Computed values

- Os3Be8B6 (Cm): DFT-r2SCAN net magnetization 0.00 Bohr magnetons per atom
- Y3Pt5Al6 (Immm): DFT-r2SCAN net magnetization 0.00 Bohr magnetons per atom
- AuBiCs₆F₂ (Fm3̄m): DFT-r2SCAN net magnetization 0.00 Bohr magnetons per atom
- IrReSi₃ (Pcca): DFT-r2SCAN net magnetization 0.00 Bohr magnetons per atom
- LuB2C2 (Pbam): DFT-PBEsol net magnetization 0.00 Bohr magnetons per atom
- Br₂N₂S₃ (P2₁): r²SCAN+D4 net magnetization 0.00 Bohr magnetons per atom
- FeNaO₈Se₂ (C2/m): r²SCAN+U net magnetization 0.00 Bohr magnetons per atom
- NaTl2BiF6 (C2/c): r²SCAN+rVV10 net magnetization 0.00 Bohr magnetons per atom
- IO₂PbSb (Cmcm): r²SCAN+rVV10 net magnetization 0.00 Bohr magnetons per atom
- antiperovskite Ca₃GeN: DFT-PBE net magnetization 0.00 Bohr magnetons per atom
- ILuO₄ (P2₁): DFT-HSE06 net magnetization 0.00 Bohr magnetons per atom
- RbKPtC2 (Pnma): r²SCAN+rVV10 net magnetization 0.00 Bohr magnetons per atom
- F₉K₂Ni₂ (P3m1): r²SCAN+U net magnetization 0.23 Bohr magnetons per atom
- ErIr₂Si₂ (I4/mmm): DFT-r2SCAN (remark: 4f moments left out) net magnetization 0.00 Bohr magnetons per atom
- CsS₄SiTb (P2₁2₁2₁): r²SCAN+rVV10 (remark: 4f moments left out) net magnetization 0.00 Bohr magnetons per atom
- CaRbSb (P4/nmm): DFT-PBE net magnetization 0.00 Bohr magnetons per atom